compound & space group & method & remark & result \\
\hline
Cu$_3$Au(111)/Al$_2$O$_3$(11$\bar{2}$0) (corundum type) interface & - & r2SCAN+rVV10 & this method failed a lab check: a work of adhesion's change between two substrates & interface separation energy 1.27 J m⁻²; W$_{ad}$ (capped at 2γ_metal) 1.27 J m⁻²; θ$_c$ 103 ° \\
YTaN$_2$ & P6$_3$/mmc & r2SCAN+rVV10 & - & magnetic moment 0.00 μB/atom \\
Ir$_3$Hf deposited on a-Al$_2$O$_3$ & - & r2SCAN with HSE06 band edges & a learned potential made the glass; doubtful & Schottky barrier Φ$_p$ 3.76 eV \\
SrSe(100) grown on MgTe$_2$(100) & - & r2SCAN+rVV10 with HSE06 band edges & - & hole barrier from the film into the substrate -0.0493 eV; electron barrier from the substrate into the film 1.15 eV \\
BaO(100)/Bi$_2$TeO$_5$(100) junction & - & r2SCAN+rVV10 & - & work of separation per unit area 0.938 J m⁻²; shortest nearest-neighbour distance across the interface 2.27 Å; interface dipole (ID) -1.72 eV \\
BaAg$_2$(011)/AuSn(10$\bar{1}$1) junction & - & r2SCAN+rVV10 & - & shortest nearest-neighbour distance across the interface 2.67 Å \\
Pm-3m NiAl(110) on Pm-3m BaSnO3(110) & - & r2SCAN+rVV10 & - & shortest nearest-neighbour distance across the interface 1.89 Å; interface dipole (ID) 0.383 eV \\
CuSe$_2$(010)/WO$_3$(001) junction & - & r2SCAN+rVV10 & - & shortest nearest-neighbour distance across the interface 2.45 Å; interface dipole (ID) -1.39 eV \\
P4/nmm BiOCl(001) on F-43m GaP(110), fit 2 & - & r2SCAN+rVV10 with HSE06 band edges & - & hole barrier from the film into the substrate -2.59 eV; electron barrier from the substrate into the film -1.44 eV \\
Ca$_2$MgMn$_2$As$_2$O$_2$ & I4/mmm & r2SCAN meta-GGA & - & largest local moment 3.82 μ_B; magnetic polarization J 0.00 T; energy advantage of parallel spin alignment over the best alternative arrangement -529 meV per magnetic atom \\
RbYS$_2$(10$\bar{1}$4)/orthorhombic perovskite BaTiO$_3$(010) junction & - & r2SCAN+rVV10 & - & work of separation per unit area 0.723 J m⁻²; shortest nearest-neighbour distance across the interface 2.23 Å; interface dipole (ID) -0.0399 eV \\
tetragonal GeO$_2$(100)/CuInSe$_2$(101) junction, lattice match 2 & - & r2SCAN+rVV10 & - & work of separation per unit area 0.317 J m⁻²; shortest nearest-neighbour distance across the interface 2.26 Å; interface dipole (ID) 0.640 eV \\
Cu(100)/orthorhombic CaSnO$_3$(010) junction & - & r2SCAN+rVV10 & this method failed a lab check: work of separation & work of separation per unit area 1.78 J m⁻² \\
CaZrO$_3$(100)/BiFeO$_3$(11$\bar{2}$0) junction & - & r2SCAN+rVV10 & - & shortest nearest-neighbour distance across the interface 2.00 Å \\
Rh(001)/zircon-type YVO$_4$(100) interface & - & r2SCAN+rVV10 & - & interfacial distance 1.57 Å \\
ZrN & P6$_3$/mmc & r2SCAN meta-GGA & - & magnetic moment 0.00 μB/atom \\